{"formula": "gaseous GeF3I⁺", "case": "doublet, cation of: trifluoroiodogermane", "xc": "ωB97X-D3(BJ)", "r(Ge-F) (center to ligand) [Å]": 1.679, "d(Ge–I) [Å]": 2.589, "minimum F-Ge-F angle [degrees]": 114, "widest F–Ge–F angle [degrees]": 115, "smallest F–Ge–I bond angle [degrees]": 101, "max. bond angle F-Ge-I [degrees]": 106}
{"formula": "gaseous GeF(OH)3", "xc": "PBE0-D3(BJ)", "coordination bond length Ge-F, central atom to ligand [Å]": 1.724, "coordination bond length Ge-O, central atom to ligand [Å]": 1.739, "partial charge on the central Ge from IAO population analysis [e]": 1.78, "Bader partial charge on the Ge centre [e]": 2.56}
{"formula": "gaseous GeF2Cl", "case": "name: chlorodifluorogermyl radical", "xc": "ωB97X-D3(BJ)", "r(Ge-F) (center to ligand) [Å]": 1.728, "d(Ge–Cl) [Å]": 2.134, "angle Cl-Ge-F [degrees]": 108, "angle between two Ge–F bonds [degrees]": 105}
{"formula": "gaseous GeFI2⁺", "case": "singlet, cation of: fluorodiiodogermyl radical", "xc": "ωB97X-D3(BJ)", "d(Ge–F) [Å]": 1.690, "r(Ge-I) (center to ligand) [Å]": 2.370, "angle F-Ge-I [degrees]": 115, "angle between two Ge–I bonds [degrees]": 130}
{"formula": "gaseous GeF2I2⁺", "case": "doublet, cation of: difluorodiiodogermane", "xc": "ωB97X-D3(BJ)", "r(Ge-F) (center to ligand) [Å]": 1.687, "r(Ge-I) (center to ligand) [Å]": 2.471, "angle between two Ge–F bonds [degrees]": 110, "angle F-Ge-I [degrees]": 115, "angle between two Ge–I bonds [degrees]": 84}
{"formula": "third transition state in the aqueous cleavage of the Ge-F bond of Ge(OH)3-F by H2O2 (keeping its O-O bond)", "case": "3 further explicit waters, etchant at 1 mol/L, associative path; at this point: Ge-F breaks and 2 H transfers", "xc": "B3LYP-D4/C-PCM", "d(Ge–F) for the bond to the leaving group [Å]": 2.440, "imaginary-mode frequency νi (magnitude) [cm⁻¹]": 137}
{"formula": "gaseous GeFBr", "case": "name: bromofluorogermylene", "xc": "ωB97X-D3(BJ)", "d(Ge–F) [Å]": 1.750, "d(Ge–Br) [Å]": 2.325, "angle Br-Ge-F [degrees]": 98}
{"formula": "second transition state in the aqueous cleavage of the Ge-F bond of [GeF5-F]²⁻ by water", "case": "3 further explicit waters, in pure water, dissociative path; at this point: Ge-O forms", "xc": "B3LYP-D4/C-PCM", "remark": "continuum solvation is poor at so high a charge", "d(Ge–F) for the bond to the leaving group [Å]": 4.673, "imaginary-mode frequency νi (magnitude) [cm⁻¹]": 86, "germanium–oxygen separation along the forming bond [Å]": 3.297, "entering group–reaction centre–leaving group angle [degrees]": 33}
{"formula": "gaseous GeF2(NH2)2⁺", "case": "doublet, cation of: diaminodifluorogermane", "xc": "ωB97X-D3(BJ)", "r(Ge-F) (center to ligand) [Å]": 1.690, "shortest central atom–ligand distance d(Ge–N) [Å]": 1.752, "center-to-ligand d_max(Ge–N) [Å]": 1.973, "angle between two Ge–F bonds [degrees]": 115, "smallest F–Ge–N bond angle [degrees]": 97, "max. bond angle F-Ge-N [degrees]": 118}
{"formula": "gaseous GeF3(NH2)", "case": "name: aminotrifluorogermane", "xc": "ωB97X-D3(BJ)", "r(Ge-F) (center to ligand) [Å]": 1.709, "d(Ge–N) [Å]": 1.785, "minimum F-Ge-F angle [degrees]": 105, "widest F–Ge–F angle [degrees]": 109, "smallest F–Ge–N bond angle [degrees]": 110, "max. bond angle F-Ge-N [degrees]": 117}
{"formula": "first transition state in the aqueous cleavage of the Ge-F bond of Ge(OH)3-F by H2O2 (keeping its O-O bond)", "case": "3 further explicit waters, etchant at 1 mol/L, associative path; at this point: Ge-O forms", "xc": "B3LYP-D4/C-PCM", "d(Ge–F) for the bond to the leaving group [Å]": 1.770, "imaginary-mode frequency νi (magnitude) [cm⁻¹]": 47, "germanium–oxygen separation along the forming bond [Å]": 2.889, "entering group–reaction centre–leaving group angle [degrees]": 174}
{"formula": "gaseous GeFCl2", "case": "name: dichlorofluorogermyl radical", "xc": "ωB97X-D3(BJ)", "d(Ge–F) [Å]": 1.733, "r(Ge-Cl) (center to ligand) [Å]": 2.136, "angle between two Ge–Cl bonds [degrees]": 110, "angle Cl-Ge-F [degrees]": 106}